DFT results

Within transition-state theory on rev-vdW-DF2//r2SCAN+rVV10, ethanethiol adsorbed on model SiOCH: methylated a-SiO₂, 2.8 Si-CH₃ nm⁻², 1.4 OH nm⁻² (1.45 nm² cell) (remark: not checked against measurements; one patch of a glass that a learned potential made; the slab may have a lower form) is found to have a Arrhenius activation energy of molecular desorption (250 °C) of 0.49 eV, a log10 of the rate constant of molecular desorption in s⁻¹ (150 °C) of 10.2, a log10 of the rate constant of molecular desorption in s⁻¹ (250 °C) of 11.3, a log10 of the rate constant of molecular desorption in s⁻¹ (350 °C) of 12.0 and a log10 of the rate constant of molecular desorption in s⁻¹ (450 °C) of 12.6.